DFT results

bare AlN(10-10) surface, ordered monolayer of the phosphonic acid C18H39O3P (R-PO(OH)2 → RPO3H* + H*, R = octadecyl, H* on a surface anion), 2.59 molecules per nm², 2 per cell by r2SCAN+rVV10 on rev-vdW-DF2 geometries (remark: this kind of calculation missed its lab check; such changes were mostly too negative; protons moved, so the layer isn't quite the equation's product) -> WF shift vs. uncoated substrate (flat-band vacuum-level step) 1.17 eV
silicon (Si), Cu interstitial (Cu_i), neutral, 1 unpaired electron, 1e20 defects/cm³ by r2SCAN + T-matrix and Boltzmann transport (remark: this method missed its lab check; leaves out scattering by the defect's spin or reorientation; sensitive to a small gap between the defect's levels) -> mean phonon-defect scattering rate τ⁻¹ at 1 THz from the force-constant perturbation VK alone 0.049 ns⁻¹, mean phonon-defect scattering rate τ⁻¹ at 1.5 THz from the force-constant perturbation VK alone 0.29 ns⁻¹, mean phonon-defect scattering rate τ⁻¹ at 2 THz from the force-constant perturbation VK alone 1.2 ns⁻¹, mean phonon-defect scattering rate τ⁻¹ at 3 THz from the force-constant perturbation VK alone 42 ns⁻¹, mean phonon-defect scattering rate τ⁻¹ at 4 THz from the force-constant perturbation VK alone 81 ns⁻¹, mean phonon-defect scattering rate τ⁻¹ at 6 THz from the force-constant perturbation VK alone 21 ns⁻¹
first transition state in the aqueous oxidation of the Si-Si bond of Si(OH)3-Si(GeH3)3 (a cluster model of SiGe) by peracetic acid, 3 further explicit waters, etchant at 1 mol/L, multistep oxidation; at this point: Si-O forms and H transfer by ωB97M-V/SMD//B3LYP-D4 -> Wiberg bond index of the Si–Si bond to the leaving group 0.85, IAO-derived charge of the silicon center 1.56 e, IAO atomic charge on the departing Si atom -0.14 e, Wiberg index for the partially formed Si-O bond 0.24
amorphous Ga-Zn mixed oxide with a molar Ga-to-Zn ratio of 2:1, Zn atom (bonded to 4 O; 3.98 Å from the defect) at an O vacancy holding two H (charge 0; as two H on metals; the missing O was bonded to 2 Ga and 1 Zn; nearest metals Ga at 1.7 Å, Zn at 1.8 Å, Ga at 2.1 Å, Ga at 3.0 Å and Ga at 3.3 Å) by r²SCAN (remark: not checked against measurements; a learned potential made the glass; with the core hole its sign may differ) -> initial-state zinc 1s core-electron binding energy minus its mean value in the film without defects 0.43 eV, Zn 1s binding energy shift without final-state effects, relative to the same atom in the absence of the defect 0.07 eV
single N atom adsorbed on Al(100) by r2SCAN+rVV10 -> dTS(ad–Al), shortest, lowest-barrier hop 1.86 Å, adatom height at the transition state of the easiest hop, relative to the clean surface's outermost atom -0.48 Å, magnitude of the adatom's Hirshfeld magnetic moment (spin only) at the easiest hop's transition state 0.00 μ_B
zinc-blende Si0.5Ge0.5, vacancy-Ga pair (VGe–GaSi), an ordered alloy, net spin 0 μB at charge +1 and 1 μB at charge 0 by HISS + one-dimensional multiphonon theory with HSE06 coupling (remark: the same atoms are lower as another defect; the carrier changes its orbital on the way; such values missed their lab check badly, and real capture can be far faster) -> σp (direct multiphonon, 300 K, q = 0) 4.6e-14 cm²
Cl elimination from adsorbed SiHCl3 to adsorbed SiHCl2 on Si-terminated PtSi(011) (lattice axes b < a < c) carrying 17.7 Pt/nm², 1.58 nm² cell by optB88-vdW//rev-vdW-DF2 (remark: not checked against measurements; an adsorbed state may be short-lived; it may split as it lands) -> energy of reaction with all species adsorbed separately -0.79 eV
Ga vacancy near the SiO2/Al0.25Ga0.75N interface, polar faces, 5.8 Å into the Al0.25Ga0.75N from interface 1, the metal face, (0001), of Al0.25Ga0.75N against SiO2, at a site bonded to 4 N, Fermi level at the VBM of Al0.25Ga0.75N, against α-Ga by HSE (remark: one site in one model; a hybrid's energy for a metal is a doubtful reference; not checked against measurements) -> formation energy (q = -1) 8.68 eV
cobalt segregated at the Ir(111)∥N-terminated wz-AlN(000-1) coincidence interface, one solute atom per 0.77 nm², matched at 4:3 surface cells, rotated by 30°, AlN strained by 1% and 1% by GGA-PBEsol (remark: not checked against measurements; an idealized interface, with no sites tried inside the AlN) -> solute binding energy at the most stable site relative to a substitutional site in bulk Ir, negative if bound -0.38 eV
cubic gallium antimonide (GaSb) (No. 216), in tension along [211], other stresses relaxed by r²SCAN (remark: not checked against measurements) -> engineering tensile strain at peak stress 19.1 %
amorphous In-Ga mixed oxide with a molar In-to-Ga ratio of 1:1, O atom (neighbours Ga at 1.96 Å (which has 4 O), Ga at 2.00 Å (4 O), In at 2.15 Å (5 O), In at 2.23 Å (6 O); 2.98 Å from the defect) at an O vacancy (charge +2; the missing O was bonded to 1 In and 2 Ga; nearest metals In at 2.2 Å, Ga at 2.4 Å, Ga at 2.8 Å, In at 2.9 Å and In at 3.4 Å), 1 eV broadening, energy scale calibrated to ZnO's measured peak by LAK with a full core hole on r2SCAN geometries (remark: such values missed their lab check; a learned potential made the glass; includes a lasting rearrangement of the glass) -> photon energy at which the O K-edge absorption cross section first reaches 0.25 Mb 532.52 eV, O K-edge XAS centroid (528–548 eV) 538.50 eV, energy position of peak 1 of 2 in the O K-edge X-ray absorption near-edge structure 534.0 eV, absorption peak position E_peak at the O K edge (peak 2 of 2) 539.7 eV
SiH2I2 adsorbed on Ni-terminated δ-Ni2Si(100) (axes b < a < c) precovered with 2.9 CH2CHCH2 per nm², 1.05 nm² cell by RPBE//rev-vdW-DF2 (remark: the same calculation in rev-vdW-DF2 missed its lab check on clean surfaces; the layer rearranges into a higher form than its reference, and a lower one may exist; it may split as it lands; an adsorbate has partly split; an adsorbed state may be short-lived) -> shift in adsorption energy vs. the clean surface (positive if weaker) 1.30 eV
conversion of surface-bound WCl5 and AlH3Cl into surface-bound WHCl5 and AlH2Cl on W(110) by RPBE//rev-vdW-DF2 (remark: the path's real top is probably higher; only an estimate, as no saddle converged; the top lies below the separated reactants or products) -> activation energy relative to the separately adsorbed reactants 0.96 eV
AlCl3* → AlCl2* + Cl* on NiAl(110) (Al/Ni-terminated) with 3.0 nm⁻² of preadsorbed N,N'-dimethylacetamidinate, 1.64 nm² cell, Me-amd: N,N'-dimethylacetamidinate by harmonic transition-state theory on RPBE//rev-vdW-DF2 (remark: any barrier to entering the layer is left out; may be too fast, as any rise to the separated fragments isn't counted) -> log10 of the probability of reaction per impinging gas molecule at 300 °C, provided the layer does not block it -24.6
bare TiN(100) surface, C atom (bonded to 3 H and C; one of 4 alike) of intact adsorbed Si(OEt)4, coverage 0.86 per nm² by r2SCAN on r2SCAN+rVV10 geometries -> Q_Bader of C (ground state) -0.02 e, initial-state C 1s CLS range over like atoms (max − min) 0.16 eV
w-ZnS:Mg with Mg at 4.17% of cation sites, stress-free, one quasi-random Zn46Mg2S48 cell by r2SCAN+rVV10 -> Bader charge of Zn (average) 0.97 e, Bader charge of Mg (average) 1.67 e, Bader charge of S (average) -1.00 e